With GGA-PBEsol, we obtain for Hg2Ge2P3As in C2 a Hill-averaged shear modulus G<sub>H</sub> of 35.33 GPa, a Young's modulus (Voigt–Reuss–Hill average) of 90.93 GPa, a Poisson's ratio ν<sub>H</sub> in the Hill approximation of 0.287, a longitudinal sound velocity v<sub>l</sub> (polycrystalline) of 4.266 km/s, an aggregate shear-wave velocity V<sub>S</sub> of 2.332 km/s and a Θ<sub>D</sub> (elastic) of 272.9 K.

With optB88-vdW, we obtain for TiRh5 in Cmmm (+2% uniaxial strain along [001]) a D(E) averaged from about 0.2 eV below to about 0.2 eV above E<sub>F</sub> of 1.139 states/eV per atom, an energy relative to the unstrained structure of 4.066 meV per atom and a uniaxial stress σ (positive in tension) of 4.689 GPa.

With r²SCAN, we obtain for In<sub>2</sub>SSe<sub>2</sub> in Imm2 a density of 4.803 g/cm^3, a mean distance to the closest neighbouring atom of 2.494 angstrom, a cell parameter a of 4.107 angstrom, a b of 12.21 angstrom, a c of 5.783 angstrom and a mean bond length between the In site and its 4 nearest neighbours of 2.581 angstrom.

With r²SCAN+SOC, we obtain for MgCuLa in P-62m a D(E) averaged from about 0.2 eV below to about 0.2 eV above E<sub>F</sub> of 0.721 states/eV per atom.

Calculations on TiPd<sub>2</sub>Sb in P4/mmm with r²SCAN yield a basal-plane ρλ of 19.93 10⁻¹⁶ Ω m² and a bulk resistivity × MFP, c direction of 13.69 10⁻¹⁶ Ω m².

Calculations on Zr2PdSb3 in P-4m2 with GGA-PBEsol (remark: without LO-TO splitting) yield a top zone-centre optical mode of 197 cm^-1.

Calculations on SnCd<sub>2</sub>SSe<sub>2</sub> in P3m1 with r²SCAN yield a mean atomic volume of 23.5 Å³/atom.

Calculations on Ga<sub>4</sub>Al<sub>2</sub>N<sub>3</sub>P<sub>3</sub> in P3m1 with HISS yield a theoretical energy band gap of 0.56 eV.